{"formula": "initially adsorbate-free Al(111) slab with Br added at an areal density of 4.8 nm⁻²", "case": "recoil ejection of Br from the surface, primary knock-on atom Br in the topmost position, 1 Br–Al bond to the slab, directed along the normal toward vacuum, 0.83 nm² cell, 0 K", "xc": "r²SCAN molecular dynamics", "remark": "not checked against measurements", "outward translational energy of desorbed Br3Al (estimated, 3.912 eV recoil) [eV]": 0.17, "outward translational energy of desorbed Br2Al (estimated, 4.039 eV recoil) [eV]": 0.18, "outward translational energy of desorbed Br2Al (estimated, 4.305 eV recoil) [eV]": 0.39, "outward translational energy of desorbed Br2Al (estimated, 4.892 eV recoil) [eV]": 0.90, "outward translational energy of desorbed Br2Al (estimated, 5.907 eV recoil) [eV]": 1.37}